Calculated properties

With DFT-r2SCAN, we obtain for monoclinic hafnium molybdate (#15) a V/N of 12.9 Å^3/atom.